We ran ωB97M-V/SMD//B3LYP-D4 on the aqueous oxidation of the Si-Si bond of SiF3-SiH3 (a cluster model of silicon) by peracetic acid with HF (3 further explicit waters, etchant at 1 mol/L, its parts already together, multistep oxidation) (remark: this method missed its lab check) and found that its gas-phase electronic part of the Gibbs energy barrier at 25 °C is 32.0 kJ/mol, its continuum solvation part of the Gibbs energy barrier at 25 °C is -37.2 kJ/mol, its zero-point part of the Gibbs energy barrier at 25 °C is 3.5 kJ/mol, its thermal enthalpy part of the Gibbs energy barrier at 25 °C is 0.6 kJ/mol and its entropic (-TΔS) part of the Gibbs energy barrier at 25 °C is 51.9 kJ/mol. When the aqueous cleavage of the Hf-N bond of HfF3-NHHf(OH)3 (a cluster model of the oxidised surface of a nitride of Hf) by H2O2 (keeping its O-O bond) (3 further explicit waters, etchant at 1 mol/L, a path on which the metal first binds the new group) is calculated with ωB97M-V/SMD//B3LYP-D4 (remark: this method missed its lab check; the metal has fewer neighbors than in many solids, so may react far more easily than its film; the metal may hold too few waters; ωB97M-V's barriers on metals are below measured ones; forms with a further bridge, which can be much lower, were left out), the gas-phase electronic part of the Gibbs energy barrier at 25 °C is 133.9 kJ/mol, the continuum solvation part of the Gibbs energy barrier at 25 °C is -55.3 kJ/mol, the zero-point part of the Gibbs energy barrier at 25 °C is -6.1 kJ/mol, the thermal enthalpy part of the Gibbs energy barrier at 25 °C is -1.3 kJ/mol and the entropic (-TΔS) part of the Gibbs energy barrier at 25 °C is 1.9 kJ/mol.